Q: What does HSE06-D3(BJ)//r2SCAN+rVV10 give for the etch step (*Ge)GeHCl2 + H2O(g) → *GeH + GeHCl2(OH)(g) (H2O breaking the last Ge-Ge back bond) on H-terminated Ge(111) (one H per surface Ge atom) (computational cell spanning 1.25 nm² in the surface plane) (remark: its k-points omit Γ, so the gap may be too wide)?
A: The calculated pre-reaction bandgap of the thin slab with surface states is 1.82 eV, the position of the slab's highest filled level prior to reaction, with the vacuum level set to zero is -5.32 eV, the lowest unoccupied orbital energy of the initial slab on the absolute vacuum scale is -3.50 eV, the calculated band gap of the thin slab at the transition state, including surface states is 1.79 eV, the calculated thin-slab E<sub>gap</sub> incl. surface states after reaction and desorption of any volatile product is 1.82 eV and the E<sub>HOMO</sub> − E<sub>vac</sub> of the slab (after the step, any gaseous product desorbed) is -4.87 eV.

Task: estimate the r2SCAN+rVV10 result for the reaction O-Zr(MeCp)2(OMe)* + H2O → O-Zr(MeCp)2(OH)* + MeOH (co-reactant's ligand exchange; following O-H* + Zr(MeCp)2Me(OMe) → O-Zr(MeCp)2(OMe)* + CH4; the grafted Zr is bonded to one O of the surface) on α-cristobalite SiO<sub>2</sub>(101) with a single-silanol density of 4.9 nm⁻² (calculated in a cell of 1.63 square nanometers).
Answer: calculated energy gap of the reacted thin slab including surface states once any gaseous product has left 4.26 eV

Q: What does HSE06-D3(BJ)//r2SCAN+rVV10 give for the etch step (*Ge)2(*GeH)Si(OH) + HCl(g) → (*Ge)(*GeH)SiCl(OH) + *GeH (HCl breaking the Si-Ge back bond) on Si0.5Ge0.5(100), with OH on each dimer's Si and H on its Ge, on alternate sides of the row (at the Si that starts bonded to O at 1.66, Ge at 2.38, Ge at 2.39 and Ge at 2.46 Å, whose 2.39 Å bond breaks, 1.22 nm² cell) (remark: its k-points omit Γ, so the gap may be too wide; one random arrangement of the alloy)?
A: The calculated pre-reaction bandgap of the thin slab with surface states is 1.89 eV, the position of the slab's highest filled level prior to reaction, with the vacuum level set to zero is -4.99 eV, the lowest unoccupied orbital energy of the initial slab on the absolute vacuum scale is -3.10 eV, the calculated thin-slab E<sub>gap</sub> incl. surface states after reaction and desorption of any volatile product is 2.00 eV, the E<sub>HOMO</sub> − E<sub>vac</sub> of the slab (after the step, any gaseous product desorbed) is -5.31 eV and the E<sub>LUMO</sub> of the reacted slab (E<sub>vac</sub> = 0, any gas product removed) is -3.31 eV.

Q: What does HSE06-D3(BJ)//r2SCAN+rVV10 give for the reaction O-H* + Zr(MeCp)2Me(OMe) → O-Zr(MeCp)2(OMe)* + CH4 (first ligand exchange) on α-Al<sub>2</sub>O<sub>3</sub>(0001) hydroxylated to 15.3 bridging OH/nm² (calculated in a cell of 1.37 square nanometers) (remark: crowded by its periodic images)?
A: The calculated thin-slab band gap including surface states at the transition state is 3.62 eV.

Q: What does HSE06-D3(BJ)//r2SCAN+rVV10 give for the reaction N-Zr(NMe2)3* + NH3 + NH3 → N-Zr(NH2)(NMe2)2* + HNMe2 + NH3 (co-reactant's ligand exchange; following N-H* + Zr(NMe2)4 → N-Zr(NMe2)3* + HNMe2; the grafted Zr is bonded to one NH and one NH2 of the surface) on (0001) surface of β-Si<sub>3</sub>N<sub>4</sub> covered with NH<sub>2</sub> (6.0 nm⁻²) and NH (6.0 nm⁻²) (calculated in a cell of 1.50 square nanometers)?
A: The calculated pre-reaction bandgap of the thin slab with surface states included is 3.81 eV, the ε<sub>HOMO</sub> of the starting slab relative to the vacuum level is -4.87 eV, the position of the initial slab's lowest empty electronic state relative to E<sub>vac</sub> is -1.07 eV, the calculated thin-slab band gap including surface states at the transition state is 3.98 eV, the calculated energy gap of the reacted thin slab including surface states once any gaseous product has left is 4.06 eV and the E<sub>HOMO</sub> − E<sub>vac</sub> of the slab after the reaction step with any gaseous product removed is -4.91 eV.

Q: What does HSE06-D3(BJ)//r2SCAN+rVV10 give for the reaction O-H* + Si2Cl6 → O-Si(SiCl3)Cl2* + HCl (first ligand exchange; SiCl3 = trichlorosilyl) on hydroxylated m-HfO<sub>2</sub>(-111) with 2.3 terminal OH, 2.3 bridging OH and 2.3 H<sub>2</sub>O per nm² (calculated in a cell of 1.31 square nanometers)?
A: The calculated pre-reaction bandgap of the thin slab with surface states included is 5.84 eV, the ε<sub>HOMO</sub> of the starting slab relative to the vacuum level is -7.30 eV and the position of the initial slab's lowest empty electronic state relative to E<sub>vac</sub> is -1.46 eV.

Task: estimate the r2SCAN+rVV10 result for a neutral S atom on C's site in SiC (4H polytype, (11-20) face, H-covered) (calculated in a cell of 1.07 square nanometers) (remark: its k-points omit Γ, so the gap may be too wide).
Answer: calculated slab band gap including surface states, S in the second atomic layer 1.13 eV and calculated gap of the thin slab with its surface states (with S in the third atomic layer) 1.08 eV

Q: What does HSE06-D3(BJ)//r2SCAN+rVV10 give for a neutral Sb atom on N's site in pristine AlN(11-20) (calculated in a cell of 1.07 square nanometers) (remark: includes a rearrangement of the surface; its k-points omit Γ, so the gap may be too wide)?
A: The calculated gap of the thin slab with its surface states (with Sb in the third atomic layer) is 3.15 eV, the highest occupied level of the slab (with Sb in the third atomic layer, relative to vacuum) is -5.13 eV, the lowest unoccupied level of the slab (with Sb in the third atomic layer, relative to vacuum) is -1.98 eV, the calculated gap of the thin slab with its surface states (with Sb in the fourth atomic layer) is 3.17 eV, the highest occupied level of the slab (with Sb in the fourth atomic layer, relative to vacuum) is -5.00 eV and the lowest unoccupied level of the slab (with Sb in the fourth atomic layer, relative to vacuum) is -1.82 eV.

Q: What does HSE06-D3(BJ)//r2SCAN+rVV10 give for the reaction Ga(C2H5)3(g) → Ga(C2H5)2* + C2H5* (dissociative adsorption; Ga(C2H5)2 goes to the P atom and C2H5 to the Ga atom) at two bonded surface atoms (bare Ga and bare P) on clean GaP(110) (1.25 nm² cell) (remark: its k-points omit Γ, so the gap may be too wide)?
A: The calculated pre-reaction bandgap of the thin slab with surface states included is 2.34 eV, the ε<sub>HOMO</sub> of the starting slab relative to the vacuum level is -6.03 eV, the position of the initial slab's lowest empty electronic state relative to E<sub>vac</sub> is -3.69 eV and the calculated HOMO–LUMO gap of the thin slab with adsorbed reaction products (including surface states) is 2.37 eV.

Task: estimate the HSE06-D3(BJ)//r2SCAN+rVV10 result for the reaction PH3(g) → PH2* + H* (dissociative adsorption; PH2 goes to the Ga atom and H to the N atom) at two bonded surface atoms (bare Ga and bare N) on pristine GaN(11-20) (calculated in a cell of 1.14 square nanometers) (remark: its k-points omit Γ, so the gap may be too wide).
Answer: calculated pre-reaction bandgap of the thin slab with surface states included 3.96 eV, ε<sub>HOMO</sub> of the starting slab relative to the vacuum level -6.66 eV, position of the initial slab's lowest empty electronic state relative to E<sub>vac</sub> -2.70 eV, calculated thin-slab band gap including surface states at the transition state 3.77 eV and calculated HOMO–LUMO gap of the thin slab with adsorbed reaction products (including surface states) 3.27 eV

Q: What does HSE06-D3(BJ)//r2SCAN+rVV10 give for the reaction O-H* + MoO2Cl2 → O-MoO2Cl* + HCl (first ligand exchange) on hydroxylated wurtzite ZnO(10-10), with 3.0 terminal OH, 3.0 bridging OH and 3.0 H2O per nm² (calculated in a cell of 1.34 square nanometers) (remark: other bonds change too)?
A: The calculated energy gap of the reacted thin slab including surface states once any gaseous product has left is 3.12 eV, the E<sub>HOMO</sub> − E<sub>vac</sub> of the slab after the reaction step with any gaseous product removed is -7.98 eV and the post-reaction slab LUMO (vs. vacuum, any volatile product removed) is -4.86 eV.

Q: What does HSE06-D3(BJ)//r2SCAN+rVV10 give for the etch step SOCl2(g) → Cl (on 3 Y) + SOCl (on 1 O and 1 Y) (SOCl2 breaking its S-Cl bond) on bare bixbyite Y2O3(111) (1.94 nm² cell)?
A: The calculated pre-reaction bandgap of the thin slab with surface states is 4.36 eV, the position of the slab's highest filled level prior to reaction, with the vacuum level set to zero is -6.37 eV, the lowest unoccupied orbital energy of the initial slab on the absolute vacuum scale is -2.01 eV and the calculated HOMO–LUMO gap of the thin slab with the reaction products adsorbed, including surface states is 4.38 eV.

Task: estimate the r2SCAN+rVV10 result for the etch step (*C)2(*CH)CH + H2O(g) → (*C)2(*CH)C(OH) + H2(g) (H2O replacing H) on dimer-reconstructed diamond(100)-(2×1) capped with one H per dimer atom (computational cell spanning 1.01 nm² in the surface plane) (remark: its k-points omit Γ, so the gap may be too wide).
Answer: calculated pre-reaction bandgap of the thin slab with surface states 4.36 eV, calculated band gap of the thin slab at the transition state, including surface states 0.60 eV and calculated thin-slab E<sub>gap</sub> incl. surface states after reaction and desorption of any volatile product 4.35 eV

Task: estimate the HSE06-D3(BJ)//r2SCAN+rVV10 result for the etch step Cl2(g) → Cl (on the site's neighbour Si) + Cl (on the site's own Si), with the surface's Si-Si parted (the first reaction of Cl2 near the Si-Si back bond of (*Si)(*SiH)2SiH) on H-terminated Si(110) (one H per surface Si atom) (computational cell spanning 1.25 nm² in the surface plane) (remark: its k-points omit Γ, so the gap may be too wide).
Answer: calculated pre-reaction bandgap of the thin slab with surface states 2.51 eV, position of the slab's highest filled level prior to reaction, with the vacuum level set to zero -5.54 eV, lowest unoccupied orbital energy of the initial slab on the absolute vacuum scale -3.03 eV, calculated band gap of the thin slab at the transition state, including surface states 1.69 eV and calculated HOMO–LUMO gap of the thin slab with the reaction products adsorbed, including surface states 2.48 eV